Q: What does r2SCAN+rVV10 give for tetrakis(dimethylamido)hafnium adsorbed on a full inhibitor layer of acetylacetone (enol) (bound by Hacac + OH* → C5H7O2* + H2O; 2.8 per nm²), less one molecule per cell, on Cu native-oxide surrogate, Cu₂O(100) with 5.6 bridging OH per square nanometer (slab cell with a surface area of 1.43 nm²)?
A: The shortest distance from the molecule's H to the surface's H is 1.85 Å, the height of the precursor's Hf above the undisturbed layer's top heavy atom is 1.6 Å and the net Bader charge of the adsorbed molecule is 0.01 e.